Computed values

Si(100)-(2×1), with one H on each dimer atom, surface Si atom (bonded to 3 Si, and to In of the adsorbate; level with the adsorbate-free surface's top heavy atom) beside the adsorbed product of the step Si-H* + InMe3 → Si-InMe2* + CH4, coverage 0.85 per nm²; r²SCAN+rVV10 (remark: the product may have lower forms); smallest bond length d(Si–Si): 2.36 Å; max. Si-Si bond distance: 2.41 Å; length of the Si-In bond to the adsorbed species: 2.59 Å